Simulation summary

## MoNiCu (space group P3m1)
r²SCAN results
remark: doubtful: it includes the strain energy of another functional's geometry
formation energy: 0.27 eV per atom

## C2 N2 Ta3 W1 (space group #8), (100) in-plane biaxial strain of -1.2%
GGA-PBE results
lattice constant a: 12.62 Å
lattice constant b: 2.935 Å
lattice constant c: 5.087 Å
density: 14.98 g/cm³
mean distance to the nearest neighbour: 2.207 Å
shortest distance from C to its first shell of neighbours: 2.190 Å